Simulation summary

Task: estimate the PBEsol result for the Mn<sub>Co</sub><sup>×</sup> defect in V<sub>3</sub>Mn<sub>2</sub>Co (space group P4/mmm, no. 123) (24 atoms per supercell, pure elements as reference).
Answer: defect formation enthalpy ΔH<sub>f</sub> -0.47 eV

Q: What does HSE06 give for the Co<sub>Ru</sub><sup>×</sup> defect (site 2 of 2) in Ru<sub>3</sub>CoNi<sub>2</sub>Al<sub>6</sub> (space group I4/mmm, no. 139) (24 atoms per supercell, pure elements as reference) (remark: doubtful: it includes the strain energy of another functional's geometry)?
A: The defect formation enthalpy ΔH<sub>f</sub> is 1.33 eV.